orthorhombic CaMn2O(PO4)2 in Pnma, orthorhombic by r²SCAN+U shifted to the HSE06 gap => refractive index at 589 nm for light polarized along a 2.08, b-axis refractive index at 589 nm 2.32, real part of the refractive index for E ∥ c at 589 nm 2.15
orthorhombic SrSnOTe in Pbcm, orthorhombic by r²SCAN+rVV10 => zz component of the Sr electric-field-gradient tensor in its principal axis system 7.17 ×10²¹ V/m², strontium electric field gradient (EFG) asymmetry parameter 0.23, magnitude of e²qQ/h at the Sr site 52.9 MHz, maximum strontium nuclear quadrupole resonance (NQR) frequency 8.77 MHz, zz component of the Sn electric-field-gradient tensor in its principal axis system -22.2 ×10²¹ V/m², tin electric field gradient (EFG) asymmetry parameter 0.04
hexagonal intermetallic Ca3CuIn3Sn2 in P-62m, hexagonal by r2SCAN => Cu–In nearest-neighbor distance 2.88 Å, In–Sn nearest-neighbor distance 3.00 Å, Ca–Cu nearest-neighbor distance 3.09 Å
tetragonal rubidium lanthanum chromium oxide (RbLaCr2O8) in P4/nnc, tetragonal by HSE06 => calculated energy band gap 3.83 eV
CmBrCl2 in Pm by r²SCAN+rVV10 shifted to the HSE06 gap => n(0) 1.98, high-frequency relative permittivity 3.93, RI at 589 nm 2.02, birefringence Δn at long wavelengths 0.050, double refraction for 589 nm light 0.054, Abbe number (ν_d) 36
K2TaWO6 in Fm-3m by HSE06 => calculated energy band gap 0.00 eV
tetragonal lanthanum platinum aluminum silicide (LaPt2AlSi) in P4/nmm, tetragonal by r2SCAN => elastic stiffness constant C11 198 GPa, elastic stiffness constant C12 97.3 GPa, elastic stiffness constant C13 119 GPa, elastic stiffness constant C33 200 GPa, elastic stiffness constant C44 64.9 GPa, elastic stiffness constant C66 12.6 GPa
tetragonal intermetallic FeRu5Ga4 in P4/mmm, tetragonal by r2SCAN => avg. Bader charge (Fe) 0.59 e, avg. Bader charge (Ru) -0.55 e, avg. Bader charge (Ga) 0.55 e
monoclinic sodium nickel chromium sulfide (Na3NiCr2S6) in C2/m, monoclinic by r2SCAN => conduction-band effective mass at 7° from the a axis 5.9 m₀, conduction-band effective mass along b 12 m₀, m_e* (7° from c*) 12 m₀
orthorhombic K3LiP2O7 in C2221, orthorhombic by r2SCAN => average QTAIM atomic volume of K 19.2 Å³, average QTAIM atomic volume of Li 3.1 Å³, average QTAIM atomic volume of P 2.9 Å³, average QTAIM atomic volume of O 17.3 Å³
rhombohedral lead protactinium bromide (PbPaBr6) in R-3, rhombohedral by r²SCAN+rVV10 => E_above_hull 21 meV per atom, E_coh per atom 3.79 eV atom⁻¹, crystal density 5.44 g/cm^3, formation energy E_f calculated with spin–orbit coupling (SOC) -1.391 eV atom⁻¹
trigonal calcium lead vanadium chloride (CaPbVCl6) in P-31c, trigonal by r²SCAN+U+rVV10 => maximum spin moment within an atomic sphere 2.49 μB